Calculations on IrCo₃ (Pmm2) with PBEsol (remark: doubtful) yield a density of states N(E) averaged over approximately E_F ± 0.2 eV of 1.049 states/eV per atom and a DOS spin polarization near E_F of -17.05 %.
Calculations on Ag₃Sn (P-6m2) (under 2.5 GPa) with PBE+D3 yield a density of states N(E) averaged over approximately E_F ± 0.2 eV of 0.265 states/eV per atom and a mean magnitude of the group velocity on the Fermi surface of 12.76 10⁵ m/s.
Calculations on a 2D form of GeSc₂Se₂Te₂ with PBEsol yield a density of states N(E) averaged over approximately E_F ± 0.2 eV of 0.288 states/eV per atom.
Calculations on TiSnS₂Se₂ (Pm) with rev-vdW-DF2 yield a density of states N(E) averaged over approximately E_F ± 0.2 eV of 0.238 states/eV per atom.